{"formula": "cubic NV", "case": "pressurized to 12 GPa", "xc": "GW (G₀W₀@PBEsol)", "density of states N(E) averaged over approximately E_F ± 0.2 eV [states/eV per atom]": 0.807, "average electron speed at the Fermi level [10⁵ m/s]": 4.542}
{"formula": "C14H8Se2", "sg": "Pbca", "case": "at 1 GPa", "xc": "LDA", "harmonic average of the effective mass of holes over crystal directions [mₑ]": 1.431}
{"formula": "Sb3S2", "sg": "I4/mmm", "xc": "r2SCAN", "computed band gap E_g [eV]": 0.0}
{"formula": "cubic Co₄LuNb", "sg": "F4̄3m", "xc": "MACE-MPA-0 (machine-learned potential)", "lowest optical phonon frequency at Γ (imaginary shown as negative) [cm-1]": 104.0}
{"formula": "tetragonal F₄K₂O₂Te", "sg": "I4/m", "case": "constrained to the Rb₂TeO₂F₄ lattice", "xc": "HSE06", "computed direct band gap [eV]": 5.371}
{"formula": "monoclinic Ba₄FeO₁₂Re₂", "sg": "C2/m", "xc": "PBE+U", "maximum local spin moment [Bohr magnetons]": 3.750}
{"formula": "cubic O₆RuScSr₂", "sg": "Fm3̄m", "xc": "optPBE-vdW", "remark": "not the ground state", "net magnetization [μB per atom]": 0.3}
{"formula": "monoclinic BeMgMn₂Te₄", "sg": "Cm", "case": "under uniaxial strain of +1.5% in the [010] direction", "xc": "r²SCAN50", "computed band gap E_g [eV]": 5.0}
{"formula": "hexagonal BrN₃O₃Ru", "sg": "P6₃mc", "xc": "rVV10", "remark": "doubtful", "electron band mass [mₑ]": 7.13}
{"formula": "Lu3Cu3SeS5", "sg": "P31m", "xc": "r²SCAN+D4", "V/N [Å³ per atom]": 20}
{"formula": "orthorhombic Ag₅Al₄", "sg": "Immm", "case": "ε_biax = -1.2% in the (010) plane", "xc": "r2SCAN", "unit cell dimension a [Å]": 3.833, "b lattice parameter [Å]": 8.906, "c [Å]": 8.624, "ρ_calc [g/cm3]": 7.302, "⟨d_NN⟩ [Å]": 2.781, "shortest bond length from Al to its first coordination sphere [Å]": 2.778}
{"formula": "MnCuS2", "sg": "R-3m", "case": "on the lattice of MnPdS2", "xc": "HSE06", "maximum local spin moment [Bohr magnetons]": 2.105}
{"formula": "tetragonal AuFe", "sg": "P4/mmm", "xc": "r2SCAN", "unit cell dimension a [Å]": 2.779, "c [Å]": 3.896, "ρ_calc [g/cm3]": 13.96, "⟨d_NN⟩ [Å]": 2.767, "closest interatomic contact involving gold [Å]": 2.767}
{"formula": "monoclinic Au₂Ga₂Pd₃", "sg": "C2/m", "xc": "PBEsol", "V/N [Å³ per atom]": 16}
{"formula": "rhombohedral Co₃Fe₂V₂", "sg": "R3m", "xc": "r2SCAN", "V/N [Å³ per atom]": 12}
{"formula": "FeRhPt", "sg": "I4mm", "case": "+3.6% shear strain between [001] and [100]", "xc": "WC", "remark": "not the ground state", "density of states N(E) averaged over approximately E_F ± 0.2 eV [states/eV per atom]": 1.316, "average electron speed at the Fermi level [10⁵ m/s]": 3.422, "spin polarization near the Fermi level [%]": 25.59, "maximum local spin moment [Bohr magnetons]": 2.550}